Compound	Symmetry	System	Method	Remark	Theoretical band gap [eV]
(11-20) Y3Sc2 surface	R-3m, rhombohedral	d_slab = 5.1 Å	rMS-RPBEl	-	0.00
(11-20) InCrO2 surface	R-3m, rhombohedral	d_slab = 6.0 Å	PBEsol+DMFT	-	0.26
(010) Sc4CN surface	C2/m, monoclinic	d_slab = 4.9 Å	r2SCAN+D3(BJ)	-	0.00
Ge2SeTe	Pmc2_1, orthorhombic	freestanding sheet, 2-layer-thick film	r2SCAN+rVV10	doubtful: the cells may differ in a second way, such as a distortion that only some of them made, so their differences needn't come from the stated change	0.67
FrLi2As	Pmmn	(010) surface, 17.6 Å film	HSE	-	1.03
(11-20) NaGeP surface	P6_3mc, hexagonal	d_slab = 3.6 Å	HSE	-	1.53
(110) MgRh2Al surface	P4/mmm, tetragonal	d_slab = 8.5 Å	HSE	-	0.00
(110) Y5ScAl4 surface	P4/mmm, tetragonal	d_slab = 10.1 Å	r2SCAN+SOC	-	0.00
(100) Ca2Hf3O8 surface	C2/m, monoclinic	d_slab = 5.2 Å	DFT-LDA	-	3.46
HfZrAuAg	P4mm, tetragonal	-	HSE	-	0.00
Hf2CSb	P6_3/mmc, hexagonal	-	GGA-PBEsol	-	0.00
BaSr2Lu4O9	R3, rhombohedral	-	HSE	-	5.05
(100) NbNiSi2 surface	P4/nmm, tetragonal	d_slab = 3.5 Å	r²SCAN	-	0.00
Ba2GeO4	I4/mmm	(001) surface, 19.4 Å film	HSEsol	-	3.32
(100) Na4GaI5 surface	C2/m, monoclinic	d_slab = 13.1 Å	HSE	-	3.58
(10-10) Sc2S surface	P6_3/mmc, hexagonal	d_slab = 5.9 Å	HSEsol	-	0.00
Li2SrCaMg2Si2N6	C2, monoclinic	-	r²SCAN	-	3.55
(010) TaNiP surface	Pnma, orthorhombic	d_slab = 5.3 Å	HSE	-	0.00
(010) silver permanganate surface	P2_1/c, monoclinic	d_slab = 8.3 Å	r²SCAN	-	0.98
(100) In4AlSb5 surface	I-4m2, tetragonal	d_slab = 4.6 Å	DFT-LDA	-	1.01
InBi2Se4	R-3m, rhombohedral	freestanding sheet, 1 layer thick	HSE06+D3(BJ)	-	0.00
Pd2Te2SeS	P3m1, trigonal	freestanding sheet, 2-layer-thick film	r²SCAN	-	0.00
Si6CGe5	C2, monoclinic	-	r²SCAN	-	0.40
Fe2Co3Ni2	-	(100) film, about 8 Å thick (on the ordered crystal's own axes), with Mn for the outermost Fe	N12	-	0.00
(110) MgSc2Fe surface	P4/mmm, tetragonal	d_slab = 11.0 Å	r2SCAN+rVV10	-	0.00
(101) CaLa2Cu2O6 surface	I4/mmm, tetragonal	d_slab = 11.1 Å	HSE	-	0.00
VNbO4	C2/c, monoclinic	-	r2SCAN+D3(BJ)-ATM	-	0.16
Mg2AgAlS4	I-42m	(100) surface, 11.3 Å film	r2SCAN+rVV10	-	1.99
(110) Y3Pd2Al surface	P4/mmm, tetragonal	d_slab = 7.3 Å	MS-B86bl	-	0.00
MgGa	P-6m2, hexagonal	-	r2SCAN+SOC	-	0.00
(11-20) ScCuOS surface	R-3m, rhombohedral	d_slab = 9.0 Å	HISS	-	2.63
(10-10) Y3CoAl3Sn2 surface	P-62m, hexagonal	d_slab = 18.6 Å	DFT-LDA	-	0.00